Calculated properties

r²SCAN gives the Tm-Mg compound TmMg2 (space group P6_3/mmc, hexagonal) an elastic stiffness C11 of 85.9 GPa, an elastic stiffness C12 of 31.6 GPa, an elastic stiffness C13 of 22.9 GPa, an elastic stiffness C33 of 94.4 GPa and an elastic stiffness C44 of 24.3 GPa.

r²SCAN+rVV10 predicts that CaY5Bi6 (space group C2/m) has a real part of the relative permittivity at 633 nm of 6.1 and an imaginary relative permittivity (2nk) at 633 nm of 9.4.

r²SCAN+rVV10 predicts that Tl2Sn(BO3)2 (space group R-3m, rhombohedral) has a valence-band separation Ev1 − Ev2 of 0.33 eV.

HSE gives KNa2Pu2O7 (space group Cmcm) a calculated Eg^dir of 2.20 eV.

r²SCAN gives Pt3Cu7 (space group C2/m) (remark: metallic, and in good metals electrons carry most of the heat) a bulk/shear modulus ratio of 3.22, a vl of 4.53 km s⁻¹, a transverse sound velocity of 2.12 km s⁻¹, an average elastic wave velocity vm of 2.39 km s⁻¹, a Debye temperature θD of 304 K and a κph,min of 0.90 W/(m·K).

r²SCAN predicts that NaSbCl2F4 (space group P4_2/m, tetragonal) has a Sb–F nearest-neighbor distance of 1.92 Å, a Na–F nearest-neighbor distance of 2.28 Å and a Sb–Cl nearest-neighbor distance of 2.33 Å.

r²SCAN+U gives AgFeCr2O8 (space group P-3m1) an average iron spin moment with its induced spin polarisation included of 5 μ_B.

r²SCAN gives the Rh-Hg compound RhHg2 (space group P4/mmm, tetragonal) a density of states at the Fermi level of 0.31 per eV per atom.

r²SCAN predicts that strontium scandium zirconium oxide (Sr2ScZrO6) (space group P2_1/c, monoclinic) has a per-atom electron population of the occupied Sc(3d) states of 1.2, a Sc 3d-band center vs. EF (occupied states) of -2.14 eV, a per-atom electron population of the occupied Zr(4d) states of 1.8, a Zr 4d-band center vs. EF (occupied states) of -2.59 eV, a per-atom electron population of the occupied O(2p) states of 5.0 and an O 2p-band center vs. EF (occupied states) of -1.53 eV.

r²SCAN shifted to the HSE06 gap gives baddeleyite-type titanium dioxide (space group P2_1/c, monoclinic) a refractive index nc at 589 nm of 2.47, a refractive index n at 589 nm for polarisation normal to (100) of 2.59 and a refractive index n along [010] at λ = 589 nm of 2.61. When TiO2 (rutile, P42/mnm) is measured, the refractive index is 2.89 (at 589 nm, along c). When TiO2 (tetragonal) is measured, the refractive index is 2.616 (single crystal, at 589 nm, in the basal plane).

r²SCAN predicts that niobium phosphide (Nb3P) (space group P4_2/n, tetragonal) has an elastic shear modulus of 77.3 GPa, an E of 206 GPa, a Poisson coefficient of 0.33, a density of 7.82 g/cm3, a hydrostatic bulk modulus of 204 GPa and a universal anisotropy index A^U of 0.58. In the lab, Nb3P (P42/n) shows a density of 7.875 g/cm³ (X-ray).

r²SCAN gives NiGeP3 (space group Cc, monoclinic) a per-atom electron population of the occupied P(3p) states of 3.4 and a P 3p-band center vs. EF (occupied states) of -5.30 eV.

r²SCAN+rVV10 predicts that C14H20Cl4N2O4U (space group P-1, triclinic) has an elastic stiffness C45 of -4.5 GPa, an elastic stiffness C46 of 0.1 GPa and an elastic stiffness C56 of 0.9 GPa.

r²SCAN gives cesium barium plutonium oxide (Cs2Ba2PuO6) (space group C2/m, monoclinic) an average volume per atom of 23.4 Å³ per atom.

r²SCAN gives Ti3CS3 (space group P21/m) an Im ε_inter at ħω = 3 eV of 7.6 and an Im ε_inter at ħω = 5 eV of 11.

r²SCAN predicts that KUBS4 (space group P2_1/m, monoclinic) has an effective electron mass in the a direction of 2.3 m₀ and a me* along b of 3.6 m₀.